Computed values

compound & system & method & remark & difference of the Y 3d binding energy from that of gaseous YF3 (the solid's counted from the Fermi level, and the gas's from the vacuum level) [eV] \\
\hline
amorphous Al$_2$O$_3$ layer between (110)-oriented molybdenum electrodes with an additional 6.2 oxygen atoms per square nanometre & added Y atom (bonded to 5 O at 2.12 to 2.39 Å and 1 Mo at 3.46 Å; 2.4 Å into the amorphous Al2O3 from the electrode's outer plane) at Y on Al's site (2.4 Å into the amorphous Al2O3 from the electrode's outer plane) in a stack & PBEsol ΔSCF on r2SCAN geometries & atoms' shifts narrowly missed their lab check; one small model of the interface; the stack has a lower, rebuilt form; the oxide's binding energies are probably too high & -9.15 \\